- rutile cell of 16 TiO2 formula units with 1 Ti replaced with Nd and 1 H inserted interstitially, lowest in energy of the configurations sampled, zero-stress P1 structure, undistorted rutile axes a ≤ b, monodomain at 0 K with strain held fixed: DFT-PBEsol (remark: the same calculation in r2SCAN+rVV10 missed its lab check; the rutile cell is partly reconstructed; the rutile cell can't hold a distortion that may lower it; seems to include a switch that may be irreversible; the cell is polar, so this may be a frozen ferroelectric's response; undoped rutile TiO2 comes out much too soft) effective k value along c over ±1 MV/cm 326, ΔP_c at 1 MV/cm (E ∥ c, stiffer sense) 15.91 μC/cm², U_stored (1 MV/cm, E ∥ c, stiffer polarity) 6.95 J/cm³, electric polarisation induced by a 1 MV/cm field in the more polarisable sense of the c axis 41.61 μC/cm², c-axis energy storage density (ESD) at 1 MV/cm for the softer polarity 16.40 J/cm³
- substitutional Mn on Si sites at the (131) twin boundary in C54 TiSi2, 2.74 solutes/nm², a < b < c setting: DFT-PBEsol Mn dopant magnetic moment 2.52 μ_B
- isolated Sn adatom at the A-type step (square microfacet) of Hf(0001): r2SCAN+rVV10 (remark: this method missed its lab check on barriers; the slab's magnetism may be an artefact) E_a for hopping on the upper terrace 0.207 eV, barrier to adatom hopping along the ascending step edge, on the lower terrace side 0.329 eV, activation energy for hopping down over the step edge, starting at the upper edge 1.158 eV, Ehrlich–Schwöbel barrier via hopping (saddle-point energy at the step minus that on the terrace) 0.908 eV, E_a for step descent by exchange (initial state at the upper step edge) 0.408 eV, Schwoebel barrier for exchange at the step edge (descent saddle less terrace saddle) 0.158 eV
- HfAl2O5 in the amorphous state, one N2 molecule, at one cell's bottleneck, in a ring of 3 Al, 1 Hf and 4 O atoms, centred 1.99 Å from the nearest atom of the undisturbed glass, closest contact N to O 2.11 Å: rev-vdW-DF2 on r2SCAN+rVV10 geometries (remark: not checked against measurements; a learned potential made the glass; bonds of the glass change; for the intact gas, which may also react with the glass; the gas is partly an ion, which semilocal DFT favours; a lower path may be missing) bottleneck energy of the easiest permeation path through the glass, relative to the permeant in vacuum 4.69 eV, E_TS − E_min for diffusion (TS: highest point of the easiest path through the glass, min: lowest-energy site) 3.76 eV
- wurtzite ZnO, Pt substitutional on Zn, zero charge, 2 unpaired electrons, Pt off-centred, [defect] = 1×10²⁰ /cm³: HSE06 (partly with r2SCAN force constants) + T-matrix and Boltzmann transport (remark: the same calculation in r2SCAN missed its lab check; leaves out scattering by the defect's spin or reorientation) mean phonon-defect scattering rate at 1.5 THz (mass perturbation only) 7.8 ns⁻¹, mean phonon-defect scattering rate at 2 THz (mass perturbation only) 65 ns⁻¹, mean phonon-defect scattering rate at 3 THz (mass perturbation only) 34 ns⁻¹, mean phonon-defect scattering rate at 4 THz (mass perturbation only) 29 ns⁻¹
- a shorted capacitor of wurtzite AlN (0001) between WSi2(110) electrodes, 8 cation planes thick, tetragonal WSi2 strained to fit the film, abrupt single-domain model, polarized from bottom to top, with one N moved from the film's outermost layer into the electrode at the bottom interface, one per 75 Å², neutral cell, planes counted from the interface that the polarization points away from: r2SCAN+rVV10 (remark: not checked against measurements; an electrode reconstructed) cation ⟨q_Bader⟩ in cation layer 7 2.40 e, cation ⟨q_Bader⟩ in cation layer 8 2.27 e
- solution-phase (water) cleavage of Ge-H in cluster GeH(SiH3)2-H representing SiGe, by H2O aided by NH3, direct reaction in 1 M etchant without forming an adduct, 3 extra explicit solvent waters: ωB97M-V/SMD//B3LYP-D4 (remark: this method missed its lab check; ωB97M-V's barriers for Ge and SiGe are far above those from measured etch rates) largest free energy barrier at 25 °C measured from the reactants or any preceding minimum 146.5 kJ/mol, log10 of the reaction rate per bond in 1/s from the Eyring equation at 25 °C with 1 M etchant -12.9, common logarithm of the per-bond second-order rate constant k_2 in L mol⁻¹ s⁻¹ (Eyring theory, 25 °C, infinite dilution) -12.9
- bare Al(111), ordered monolayer of the phosphonic acid C4H11O3P (R-PO(OH)2 → RPO3* + H2, R = butyl): rev-vdW-DF2 (remark: not checked against measurements; a thicker slab binds a little more weakly; a small difference, which magnifies errors) reaction energy per additional molecule as coverage goes from 3.63 to 4.15 nm⁻² (negative if favourable) -3.5 eV
- H at an interstitial site in amorphous In-Zn oxide (In:Zn = 1:5 at. ratio), sample #3 (150 atoms), Fermi level at the CBM, relative to ½H2: DFT-r2SCAN (remark: a learned potential made the glass; the activation energy is too high, to judge by measurements) E_f + E_m (lowest formation energy, long-range migration barrier), q = +1 -0.09 eV
- regular Si-O bond near the SiO2/Si(001) interface, 0.5 Å into the Si from interface 1, total charge 0, reaction: Si-O + H2O → Si-OH + H-O: DFT-r2SCAN (remark: one path at one site in one model; not checked against measurements) ΔE‡ (forward) 1.50 eV, reverse reaction barrier 0.75 eV, reaction energy ΔE_r (E_FS − E_IS) 0.75 eV
- a-In-Ga-O (cation ratio In:Ga = 1:5), Ga atom (bonded to 5 O; 3.28 Å from the defect) at an O vacancy (charge +2; the missing O was bonded to 1 In and 2 Ga; nearest metals Ga at 1.7 Å, Ga at 2.3 Å, In at 2.5 Å, Ga at 3.0 Å and Ga at 3.2 Å): LAK on r2SCAN geometries (remark: such values missed their lab check; a learned potential made the glass) ⁷¹Ga QCC (C_Q) 16.0 MHz
- adsorbed zinc cluster of 3 atoms on clean GaAs(110), non-reacted adsorption configuration: DFT-PBEsol (remark: the same calculation in r2SCAN+rVV10 missed its lab check; may include a change of the surface itself) energy of the heaped or upright form relative to the flat-lying form 0.58 eV
- amorphous phase of In-Ga-Zn-O with 2:3:1 cation stoichiometry, O atom (bonded to 3 Ga; 3.51 Å from the defect) at interstitial H (charge +1; as a hydroxyl; nearest metals Ga at 2.3 Å, In at 2.6 Å, In at 2.7 Å, In at 2.9 Å and In at 2.9 Å): DFT-r2SCAN (remark: such values missed their lab check; a learned potential made the glass) ¹⁷O quadrupolar coupling constant C_Q 5.97 MHz, asymmetry parameter η of the electric field gradient tensor 0.32
- titanium at the Σ9 (114)[1-10] symmetric tilt grain boundary in fcc rhodium, solute coverage of one atom per 1.23 nm²: RPBE (remark: the same calculation in r2SCAN missed its lab check) energy change on moving the solute from a substitutional site in bulk Rh to the most stable segregation site -0.28 eV
- tetragonal TaAl3 (space group I4/mmm), D0₂₂ structure, compressive loading in the [001] direction, remaining stresses relaxed: DFT-r2SCAN tensile modulus at low strain 284 GPa
- V2N (space group P-31m), Ge migration by the vacancy mechanism, on V's site, paired with a vacancy of V, rich limits set by the pure elements or spontaneous vacancies, ignoring other compounds: PBEsol on r2SCAN geometries (remark: the same calculation in r2SCAN missed its lab check; diffusion in real samples may be far faster) activation energy for diffusion including vacancy formation in the vanadium-rich limit 5.37 eV, activation energy for diffusion including vacancy formation in the nitrogen-rich limit 3.68 eV